{"formula": "Mn2Se3", "sg": "R-3m", "xc": "r²SCAN+rVV10", "first-neighbor distance r(Mn–Se) [Å]": 2.49}